Q: What does PBE give for Ru2Pt (Immm)?
A: The ΔH_f is 0.01 eV atom⁻¹.

Q: What does PBE give for ordered Mg3Sb0.5As1.5 (Cm, no. 8)?
A: The direction-averaged hole mass m_h (harmonic mean) is 0.144 m_e, the Hill-averaged shear modulus G_H is 14.67 GPa, the Young's modulus E in the Hill approximation is 39.26 GPa, the maximum zone-centre vibrational frequency of the computational cell is 326.2 cm^-1, the mixing enthalpy with respect to P-3m1 Mg3Sb2 and P-3m1 Mg3As2 is 15.65 meV per atom and the Poisson's ratio (Hill) is 0.338.